NiPtMn$_{2}$ (space group I4/mmm, tetragonal)
functional: GGA-PBE
remark: not the ground state
bulk modulus: 151 GPa

ZrSnGe$_{2}$O$_{8}$ (space group P$\bar{1}$, triclinic)
functional: r²SCAN
bulk modulus: 249 GPa

ScAlBr6 (space group R-3)
functional: PET-OMat-S (machine-learned potential)
bulk modulus: 24 GPa

In3NAsSb (space group Cm)
functional: PET-MAD-S 1.6 (machine-learned potential)
bulk modulus: 62 GPa